{"formula": "interstitial H at the metastable form of the coincidence interface of C54 TiSi2(001) with N-terminated wurtzite AlN(000-1)", "case": "most stable site, one solute atom per 0.79 nm², matched at 4:9 surface cells, rotated by 0.1°, AlN strained by 2.5% and 1.9%, with a the shortest axis and c the longest", "xc": "r2SCAN", "remark": "an idealized interface, with no sites tried inside the AlN; the clean interface may be only metastable", "shortest H-Si distance from the solute [Å]": 1.79, "shortest H-Ti distance from the solute [Å]": 1.84, "Bader charge of solute H [e]": -0.66, "H solute Voronoi volume [Å^3]": 12.3}